{"compound": "tetragonal Y2PSb", "space_group": "P4/mmm", "method": "r2SCAN meta-GGA", "E_f [eV atom⁻¹]": -1.53}
{"compound": "orthorhombic RuCu5", "space_group": "Cmmm", "method": "DFT-LDA", "remark": "doubtful: it includes the strain energy of another functional's geometry", "E_f [eV atom⁻¹]": 0.22}
{"compound": "tetragonal ZrPtPdZn", "space_group": "I-4m2", "method": "r2SCAN meta-GGA", "E_f [eV atom⁻¹]": -0.84}
{"compound": "rhombohedral Ag3Si2", "space_group": "R-3m", "method": "DFT (PBEsol)", "E_f [eV atom⁻¹]": 0.18}
{"compound": "MoRhCu2", "space_group": "P4/mmm", "method": "DFT-LDA", "E_f [eV atom⁻¹]": 0.28}
{"compound": "Hg4S3Te", "space_group": "Pmn21", "method": "HSE06 hybrid DFT", "E_f [eV atom⁻¹]": -0.24}
{"compound": "orthorhombic W5Au", "space_group": "Cmmm", "method": "HSE06 hybrid DFT", "E_f [eV atom⁻¹]": 0.33}
{"compound": "monoclinic Ba4Tl3InSb4", "space_group": "Cm", "method": "HSE06 hybrid DFT", "remark": "doubtful: it includes the strain energy of another functional's geometry", "E_f [eV atom⁻¹]": -0.79}